Q: What does DFT (r2SCAN) give for monoclinic PtCu5(100) [#12] (slab thickness = 20.9 Å)?
A: The γ_surf is 1.72 J m-2.

Task: estimate the DFT (PBEsol) result for rhombohedral B2NP(11-20) [#160] (slab thickness = 7.3 Å) (remark: doubtful: the gap is so narrow that the bands may be crossed or inverted).
Answer: calculated E_gap 0.09 eV